First-principles data

When the splitting of surface-bound PF into adsorbed fluorine and phosphorus atoms on Mo(110) is calculated with RPBE//rev-vdW-DF2, the forward barrier E_a,fwd, referenced to the adsorbed reactant is 0.58 eV.